DFT results

With HSE06 ΔSCF on r2SCAN geometries, we obtain for a Zn atom (with a share of the trapped electrons; neighbours O at 1.95, 2.00 and 2.02 Å; nearest metal Zn at 2.62 Å; 1.8 Å from the defect) at an O vacancy (charge 0; the missing O was bonded to 4 Zn; nearest metals Zn at 1.6 Å, Zn at 1.7 Å, Zn at 1.8 Å, Zn at 1.9 Å and Zn at 2.7 Å) in amorphous In-Ga-Zn oxide (In:Ga:Zn = 1:3:6) (remark: not checked against measurements; a learned potential made the glass) a ΔE$_B$(Zn 2p) with respect to the pristine-film Zn average of 0.33 eV.

With r²SCAN, we obtain for an O atom (bonded to 1 Ga and 2 Zn; 2.95 Å from the defect) at interstitial H (charge -1; as H on metal; nearest metals Ga at 1.6 Å, Zn at 1.8 Å, Zn at 2.8 Å, Ga at 2.9 Å and Ga at 2.9 Å) in non-crystalline Ga-Zn oxide of metal composition Ga:Zn = 1:2 (remark: such values missed their lab check; a learned potential made the glass; usually not the lowest form at this charge; the sign means little, as η is near 1) an oxygen-17 quadrupolar coupling C_Q of 4.21 MHz and a η (EFG) of 0.98.

Calculations on a Si dangling bond (Si₂Ge back-bonds) near the interface of HfO$_2$/SiO$_2$ with Si$_{0.75}$Ge$_{0.25}$(001) strained to the Si lattice (0.4 Å into the Si0.75Ge0.25 from interface 1, the upper (001) face of Si0.75Ge0.25 against SiO2, total charge +1, reaction: Si-H + H in a bond of the channel → bare Si + H2) with HSE (remark: one path at one site in one model; the reactants have a lower arrangement; this method missed its lab check) yield a forward reaction barrier of 0.83 eV and an energy change of the reaction (products minus reactants) of 0.26 eV.

Calculations on the reaction Si-F + HBr → Si-Br + HF of one molecule with one Si-F bond in fluorosilicate glass (SiOF) with 7 atomic percent fluorine (model composition Si$_{36}$F$_8$O$_{68}$) (at one 1.59 Å bond picked for a low transition state, with the attacked Si bonded to 1 F and 3 O, and the leaving F to 1 Si, before the molecule comes) with r2SCAN+rVV10 (remark: the glass is a bond-switching model) yield an atoms-in-molecules (AIM) charge on the Si undergoing attack of 3.28 e and a Bader charge on the leaving F atom of -0.85 e.

Calculations on one impact of a neutral 25 eV Ar atom on fluorinated ($\bar{1}$11) surface of monoclinic HfO$_2$ with 18.3 fluorine atoms per square nanometer (incident along the normal, on a line that passes 1.14 Å from F 1.0 Å above the top and 1.30 Å from Hf 0.5 Å below the top, slab at 0 K) with r2SCAN molecular dynamics (remark: one trajectory, not a mean) yield a highest recoil energy among the slab's fluorine atoms of 5.59 eV.

With HSE06-D3(BJ)//r2SCAN+rVV10, we obtain for the reaction SiH2Cl* → SiH* + HCl(g) (elimination from an adsorbed fragment; the group's Cl leaves with one of its own H atoms) at two bonded surface atoms (Si-SiH2Cl and Si-H) on H/Si(110) surface, H-covered everywhere but the reaction site (surface supercell of 1.25 nm²) (remark: not checked against measurements) a ΔE$_{rxn}$ (separated products) of 2.96 eV, a ΔE$_r$ to the adsorbed product state, prior to desorption of 2.67 eV and an E$_{des}$ (product) of 0.28 eV.

With LDA on r2SCAN+rVV10 geometries, we obtain for an m-Hf$_{0.5}$Zr$_{0.5}$O$_2$ (001) slab in vacuum (P21/c, 6 cation layers) (lateral cell dimensions optimized, areas counted as cut, Hf and Zr on alternating atomic planes, nothing adsorbed) (remark: not checked against measurements) a total energy of the corresponding bulk phase relative to the bulk m-phase (P21/c) of 0.3 meV per cation.

With ωB97M-V/SMD//B3LYP-D4, we obtain for the aqueous cleavage of the Si-O bond of Si(OH)3-OCH3 (a cluster model of deposited SiO2) by HF with H3O⁺ (3 further explicit waters, etchant at 1 mol/L, its parts already together, associative path) (remark: this method missed its lab check; the change with temperature is unreliable) a Gibbs free energy barrier at 80 °C (largest rise from the reactants or any preceding minimum) of 67.1 kJ/mol and a log10 of the per-bond transition state theory rate in s⁻¹ at 80 °C with 1 M preformed etchant complex of 2.9.

With r2SCAN+rVV10//rev-vdW-DF2, we obtain for CH$_3$OH* → CH$_3$O* + H* on the Si-terminated TaSi$_2$(10$\bar{1}$2) surface (remark: not checked against measurements) a reaction energy E$_{rxn}$, non-interacting separate adsorbates of -1.28 eV.

Calculations on an S atom (bonded to 3 W at 2.39 to 2.40 Å; 1.6 Å into the monolayer WS2 from the interface) in a stack of monolayer WS$_2$ capped with amorphous HfO$_2$ with r2SCAN ΔSCF on HSE06+D3(BJ) geometries (remark: atoms' shifts narrowly missed their lab check; one small model of the interface) yield a core-level S 2p binding-energy shift (relative to the mean line inside the monolayer WS2) of 0.01 eV.

Calculations on the reaction Ti(cyclo[CCHCHCHCHCH])(C6H6)* → Ti(C6H6)* + cyclo[CCHCHCHCHCH]* on Al-terminated γ-TiAl(110) with r2SCAN+rVV10//rev-vdW-DF2 (remark: the same calculation in rev-vdW-DF2 missed its lab check; the program warned about an electronic state; the slab's lower magnetic state isn't used) yield a barrier height from the adsorbed reactant to the transition state of 0.22 eV.

With unimolecular rate theory on PBE0-D3(BJ), we obtain for gaseous SiI3OC(CH3)(CHC(CH3)(O)) (10 Pa diluted in 100 Pa N$_2$) (remark: the same calculation in ωB97M-V missed its lab check on main-group rates; faster routes may be missing) a log10 of an upper bound on the total one-step unimolecular decomposition rate in s⁻¹ at 100 °C of -2.7, a log10 of an upper bound on the total one-step unimolecular decomposition rate in s⁻¹ at 200 °C of 1.4, a log10 of an upper bound on the total one-step unimolecular decomposition rate in s⁻¹ at 300 °C of 4.0, a log10 of an upper bound on the total one-step unimolecular decomposition rate in s⁻¹ at 400 °C of 5.7 and a temperature at which the maximum estimate of the total one-step unimolecular dissociation rate reaches 0.01 s⁻¹ of 115 °C.

Calculations on gaseous Si(NH2)3(NHC6H5) with ωB97X-D3(BJ) yield a dipole moment μ of 1.92 D.

With optB88-vdW//rev-vdW-DF2, we obtain for the reaction Ir(CH3CH(CH2)CH3)(CO)3* → Ir(CO)3* + CH3CH(CH2)CH3* on Al/Ir-terminated IrAl(110) (remark: this method puts whole depositions too far uphill) a reaction energy E$_{rxn}$, non-interacting separate adsorbates of -0.10 eV.

With HSE06 on r2SCAN+rVV10 geometries, we obtain for wurtzite ZnO with 6.25% uncompensated vacancies on the oxygen sublattice (stress-free Zn$_{48}$O$_{45}$ supercell, lowest-barrier unconstrained polarization reversal pathway found in 48 f.u.) a calculated band gap (at the transition state) of 3.0 eV.

With r2SCAN+rVV10, we obtain for a neutral C atom on N's site in bare GaN(10$\bar{1}$0) surface (surface supercell of 1.32 nm²) (remark: this method missed its lab check) a ΔE$_{seg}$ from layer 6 to the surface layer, negative when the atom prefers the surface layer of -0.79 eV, a ΔE$_{seg}$ from layer 6 to layer 2, negative when the atom prefers layer 2 of -0.56 eV, an E$_{seg}$(6→3), negative = favourable of -0.37 eV and an energy of the atom in the fourth layer relative to the sixth layer of -0.11 eV.